When a Li_Pd center (next to 8 Pd and 4 Ta) in TaPd7 intermetallic (space group C2/m) (1/28 substitution) is calculated with r2SCAN meta-GGA (remark: doubtful), the substitution energy E_sub is 0.29 eV.
We ran optB88-vdW on a Ga_Sn center in Pd6SnBi2 intermetallic (space group Cm) (1/4 substitution) (remark: doubtful: it includes the strain energy of another functional's geometry) and found that its substitution energy E_sub is -0.33 eV.
We ran HSE06+D3(BJ) on an As_Se center in Mo3 S7 Se1 Ta1 (space group P3m1) (1/4 substitution) and found that its substitution energy E_sub is 1.81 eV.
We ran r2SCAN meta-GGA on W substituting for Bi (9-fold site) in Ba7Bi3O2 (space group I4/mmm) (1 in 6) and found that its substitution energy E_sub is 7.73 eV.
When an Y_La center in La2Rh2In intermetallic (space group P4/mbm) (1/12 substitution) is calculated with rev-vdW-DF2 (remark: doubtful: it includes the strain energy of another functional's geometry), the substitution energy E_sub is -0.15 eV.
When a Pd_Cd center in stannite-type Cu2CdGeTe4 (1/4 substitution) is calculated with HSE06 hybrid DFT (remark: doubtful: it includes the strain energy of another functional's geometry), the substitution energy E_sub is 1.17 eV.
When As substituting for S (site 1 of 4) in Hf4S4Se3Te (space group P3m1) (1 in 12) is calculated with DFT-LDA (remark: doubtful: it includes the strain energy of another functional's geometry), the substitution energy E_sub is 2.44 eV.
When a Zn_Mg center in calcium magnesium oxide Ca3MgO4 (space group Pmmm) (1/4 substitution) is calculated with DFT-LDA (remark: doubtful: it includes the strain energy of another functional's geometry), the substitution energy E_sub is 2.59 eV.
We ran DFT (PBEsol) on Ge substituting for In in SrLa2InN (space group P2/m) (1 in 6) and found that its substitution energy E_sub is -0.38 eV.
We ran DFT (PBEsol) on a Lu_V center (12-fold site) in vanadium selenide V5Se4 (space group I4/m) (1/15 substitution) and found that its substitution energy E_sub is 1.10 eV.
When an Al_Mn center in magnesium manganese oxide Mg2MnO3 (space group Immm) (1/6 substitution) is calculated with HSE06 hybrid DFT (remark: doubtful: it includes the strain energy of another functional's geometry), the substitution energy E_sub is 0.82 eV.
We ran r2SCAN meta-GGA on Cu substituting for Ir in TiIrCoAl (space group P4mm) (1 in 8) and found that its substitution energy E_sub is 1.33 eV.
We ran SevenNet-0 (machine-learned potential) on a Ru_Ti center in L12 TiRh3 (1/8 substitution) and found that its substitution energy E_sub is 3.07 eV.
When a Bi_Se center (site 2 of 3) in Cd6 S2 Se3 Te1 (space group Cm) (1/9 substitution) is calculated with r2SCAN meta-GGA, the substitution energy E_sub is 2.58 eV.
When a N_O center (6-fold site) in actinium oxide Ac2O3 (space group P-3m1) (1/27 substitution) is calculated with SevenNet-0 (machine-learned potential), the substitution energy E_sub is 4.98 eV.
When an In_Tl center in YbPdTl intermetallic (space group P31m) (1/9 substitution) is calculated with HSE06 hybrid DFT, the substitution energy E_sub is -0.36 eV.